{"compound": "bare Si(001)-2×1", "system": "band of the bend of SiH bonded to three Si (2 modes per cell) at the reacting site after the step SiH2Cl2(g) → SiHCl2* + H* (at the two atoms of one dimer (bare Si and bare Si)), simulation cell of 2.4 nm²", "method": "DFT (PBEsol)", "remark": "not checked against measurements; the product may have lower forms", "out-of-plane IR intensity per cell [km/mol]": 0.9}
{"compound": "hydroxylated monoclinic HfO2(-111), with 2.3 terminal OH and 2.3 bridging OH per nm²", "system": "band of the torsion of OH bonded to Hf (mixed with the Hf-O stretch of OH bonded to Hf; one mode per cell) at the reacting site before the step O-H* + SiMe3(NMe2) → O-SiMe3* + HNMe2, 1.3 nm² cell", "method": "r²SCAN+rVV10", "remark": "not checked against measurements", "out-of-plane IR intensity per cell [km/mol]": 62}
{"compound": "hydroxylated α-cristobalite SiO2(101) (single silanols, 4.9 OH/nm²)", "system": "band of the rock of CH3 bonded to N (mixed with the bend of OH bonded to Si; umbrella of CH3 bonded to Si; the highest in wavenumber of 4 such; one mode per cell) at the reacting site after the step O-H* + SiMe2(NMe2)2 → O-SiMe2(NMe2)* + HNMe2, simulation cell of 1.6 nm²", "method": "DFT (PBEsol)", "remark": "not checked against measurements; the product may have lower forms", "out-of-plane IR intensity per cell [km/mol]": 0.0}
{"compound": "bare Ge(001)-2×1", "system": "band of the twist of SiH2 bonded to Ge and Si (mixed with the rock of SiH3 bonded to Si; wag of SiH2 bonded to Ge and Si; one mode per cell) at the reacting site after the step Si2H6(g) → Si2H5* + H* (at neighbouring atoms of two dimers in one row (bare Ge and bare Ge)), simulation cell of 2.6 nm²", "method": "r²SCAN+rVV10", "remark": "not checked against measurements; this method's intensities are noisy on Si and Ge, and weak ones by twofold or more; the product may have lower forms", "out-of-plane IR intensity per cell [km/mol]": 4.4}
{"compound": "β-Si3N4(0001) covered with NH2 (6.0 nm⁻²) and NH (6.0 nm⁻²)", "system": "band of the bend of CH bonded to two C and Hf (the 2nd highest in wavenumber of 5 such; 3 modes per cell) at the reacting site after the step N-H* + Hf(MeCp)2Me(OMe) → N-Hf(MeCp)2(OMe)* + CH4, simulation cell of 1.5 nm²", "method": "rev-vdW-DF2", "remark": "not checked against measurements; the product may have lower forms", "out-of-plane IR intensity per cell [km/mol]": 1.0}
{"compound": "otherwise hydrogen-covered (11-20) face of 4H-SiC", "system": "band of the antisymmetric deformation of SiH3 bonded to C (the lower in wavenumber of 2 such; one mode per cell) at the reacting site after the step SiH4(g) → SiH3* + H* (at two bonded surface atoms (bare Si and bare C)), simulation cell of 1.1 nm²", "method": "r²SCAN+rVV10", "remark": "not checked against measurements; the product may have lower forms", "out-of-plane IR intensity per cell [km/mol]": 12}
{"compound": "amorphous Al2O3 surface carrying 7.2 × 10¹⁴ OH/cm²", "system": "band of the O-H stretch of hydrogen-bonded OH bonded to two Al (one mode per cell), simulation cell of 1.1 nm²", "method": "r²SCAN+rVV10", "remark": "not checked against measurements; one small patch, and a learned potential made the glass", "out-of-plane IR intensity per cell [km/mol]": 51}
{"compound": "clean Si0.5Ge0.5(001)-2×1", "system": "band of the wag of AsH2 bonded to Si (one mode per cell) at the reacting site after the step AsH3(g) → AsH2* + H* (at the two atoms of one dimer (bare Si and bare Si)), simulation cell of 2.5 nm²", "method": "DFT (PBEsol)", "remark": "not checked against measurements; the product may have lower forms", "out-of-plane IR intensity per cell [km/mol]": 3.1}
{"compound": "amorphous InGaZnO4 with 6.9 OH per nm²", "system": "band of the O-H stretch of OH bonded to Ga (one mode per cell), 1.2 nm² cell", "method": "r²SCAN+rVV10", "remark": "not checked against measurements; one small patch, and a learned potential made the glass", "out-of-plane IR intensity per cell [km/mol]": 9.5}
{"compound": "clean Si0.25Ge0.75(001)-2×1", "system": "band of the Si-H stretch of SiH bonded to two Ge and Si (one mode per cell) at the reacting site after the step GeH4(g) → GeH3* + H* (at the two atoms of one dimer (bare Si and bare Si)), 2.5 nm² cell", "method": "DFT (PBEsol)", "remark": "not checked against measurements; the product may have lower forms", "out-of-plane IR intensity per cell [km/mol]": 24}
{"compound": "(NH2 + H)/AlN(10-10) at full coverage (one NH2 atop each surface Al, one H atop each surface N)", "system": "band of the N-H stretch of NH bonded to Al and Hf (one mode per cell) at the reacting site after the step N-H* + Hf(NMe2)4 → N-Hf(NMe2)3* + HNMe2, simulation cell of 0.9 nm²", "method": "DFT (PBEsol)", "remark": "not checked against measurements; the product may have lower forms", "out-of-plane IR intensity per cell [km/mol]": 0.4}
{"compound": "hydroxylated monoclinic ZrO2(-111), with 4.5 bridging OH per nm²", "system": "band of the O-H stretch of OH bonded to two Zr (4 modes per cell) at the reacting site before the step O-H* + MoO2Cl2 → O-MoO2Cl* + HCl, 1.3 nm² cell", "method": "r²SCAN+rVV10", "remark": "not checked against measurements", "out-of-plane IR intensity per cell [km/mol]": 33}